{"compound": "Ba2ZnTeO6", "space_group": "R-3m", "method": "r²SCAN", "effective mass of holes in the a–b plane [m0]": 2.1, "m*h,∥c [m0]": 3.0}
{"compound": "Tl3SmHo2S6", "space_group": "C2/m", "method": "r²SCAN+rVV10", "hole effective mass mh* normal to the (001) plane [m0]": 0.20, "hole effective mass along the a axis [m0]": 0.59, "hole effective mass along the b axis [m0]": 0.59}
{"compound": "NaRaSc(BO3)2", "space_group": "R-3", "method": "r²SCAN", "effective mass of holes in the a–b plane [m0]": 1.2}
{"compound": "Fe2O(PO4)", "space_group": "C2/c", "method": "r²SCAN+U", "hole effective mass along the a axis [m0]": 1.0, "hole effective mass along the b axis [m0]": 1.0}
{"compound": "KNpO2(CO3)", "space_group": "P63/mmc", "method": "r²SCAN", "effective mass of holes in the a–b plane [m0]": 39}
{"compound": "Ag2Cr3NbS8", "space_group": "P2/m", "method": "r²SCAN", "mh* (7° from a) [m0]": 0.24, "mh at 7° to the (001) plane normal [m0]": 0.73, "hole effective mass along the b axis [m0]": 0.85}
{"compound": "K3LuSi3O9", "space_group": "Pmn21", "method": "r²SCAN", "hole effective mass along the b axis [m0]": 6.8, "m*h,∥c [m0]": 17, "hole effective mass along the a axis [m0]": 41}
{"compound": "BaSnOTe", "space_group": "Pnma", "method": "r²SCAN+rVV10", "hole effective mass along the b axis [m0]": 0.25, "hole effective mass along the a axis [m0]": 0.80, "m*h,∥c [m0]": 8.9}
{"compound": "Na2ScCl5", "space_group": "Cmcm", "method": "r²SCAN+rVV10", "m*h,∥c [m0]": 1.5, "hole effective mass along the b axis [m0]": 3.0, "hole effective mass along the a axis [m0]": 19}
{"compound": "NbC2H6SeCl5", "space_group": "Cmc21", "method": "r²SCAN+rVV10", "hole effective mass along the b axis [m0]": 1.8, "hole effective mass along the a axis [m0]": 3.7, "m*h,∥c [m0]": 16}
{"compound": "C16H19NO2", "space_group": "P21", "method": "r²SCAN+rVV10", "hole effective mass along the b axis [m0]": 28}
{"compound": "Rb2ZrBr4F2", "space_group": "C2/m", "method": "r²SCAN+rVV10", "mh at 4° to the (001) plane normal [m0]": 0.84, "hole effective mass along the b axis [m0]": 1.1, "mh* (4° from a) [m0]": 9.0}